Calculated properties

Crystal & Functional & Remark & Result \\
\hline
film of orthorhombic strontium zirconate (001) on InGaP$_2$(100) [zincblende (110)] & r²SCAN+rVV10 & - & ideal work of separation 1.28 J/m2; shortest interatomic distance across the interface 1.89 Å; interface dipole Δ -1.32 eV \\
film of Bi$_3$Se$_4$(0001) on copper(111) & r²SCAN+rVV10 & - & ideal work of separation 1.07 J/m2; shortest interatomic distance across the interface 2.53 Å; work function difference (Bi$_3$Se$_4$ minus Cu) -0.140 eV \\
film of magnesium diboride (0001) on sodium oxide (111) & r²SCAN+rVV10 & this method failed a lab check: work of separation & ideal work of separation 0.706 J/m2 \\
Fm-3m CrN(100) on I-42d CdGeAs2(100) & r²SCAN+rVV10 & - & ideal work of separation 1.15 J/m2; shortest interatomic distance across the interface 2.04 Å; interface dipole Δ -0.510 eV \\
film of iridium(110) on YIr$_2$(110), lattice match 3 & r²SCAN+rVV10 & - & ideal work of separation 5.97 J/m2; shortest interatomic distance across the interface 2.61 Å; work function difference (Ir minus YIr$_2$) 0.677 eV \\
film of ruthenium diboride (100) on indium monosulfide (010), lattice match 2 & r²SCAN+rVV10 & this method failed a lab check: work of separation & ideal work of separation 2.29 J/m2 \\
film of strontium metaniobate (010) on copper gallium diselenide (110) & r²SCAN+rVV10 & - & ideal work of separation 0.496 J/m2; shortest interatomic distance across the interface 1.92 Å; interface dipole Δ -0.915 eV \\
film of Nb$_2$Se$_9$(010) on monoclinic gallium oxide (100) & r²SCAN+rVV10 & - & ideal work of separation 0.301 J/m2; shortest interatomic distance across the interface 2.58 Å; interface dipole Δ -0.485 eV \\
F-43m InSb(110) on Fm-3m SrF2(110) & r²SCAN+rVV10 & - & ideal work of separation 0.253 J/m2; shortest interatomic distance across the interface 2.16 Å; interface dipole Δ 1.17 eV \\
film of indium(110) on scandium digermanide (010) & r²SCAN+rVV10 & - & ideal work of separation 1.72 J/m2; shortest interatomic distance across the interface 2.71 Å; work function difference (In minus ScGe$_2$) -1.06 eV \\
film of MgAl$_2$Se$_4$(0001) on ceria(111) & r²SCAN+rVV10 & - & ideal work of separation 0.449 J/m2; shortest interatomic distance across the interface 3.39 Å; interface dipole Δ -0.425 eV \\
film of dicobalt silicide (100) on copper(110), lattice match 3 & r²SCAN+rVV10 & - & ideal work of separation 4.20 J/m2; shortest interatomic distance across the interface 2.33 Å; work function difference (Co$_2$Si minus Cu) -0.472 eV \\